Calculated properties

At the PBEsol level, H at the coincidence interface of W(001) with TiN(001) (one solute atom per 0.80 nm², matched at 8:9 surface cells, rotated by 45°, TiN strained by -0.2% and -0.2%) (remark: not checked against measurements; an idealized interface, with no sites tried inside the TiN) shows a segregation energy from an interstitial site in bulk W (negative if bound) (most stable site) of -1.18 eV.